First-principles data

amorphous InGaZnO4 generated with a cooling rate of 270 K/ps, Zn atom (bonded to 5 O; 3.03 Å from the defect) at interstitial H (charge +1; as a hydroxyl; nearest metals Ga at 2.3 Å, Ga at 2.7 Å, Zn at 2.7 Å, In at 2.8 Å and Zn at 3.0 Å) / DFT (r2SCAN) (remark: not checked against measurements; a learned potential made the glass; without the cell's charged background, about 0.2 eV higher per unit of positive charge; with the core hole its sign may differ) / initial-state chemical shift of the Zn 1s binding energy from its mean in the defect-free film: -0.02 eV / defect-induced initial-state shift in the Zn 1s binding energy of the same atom: 0.15 eV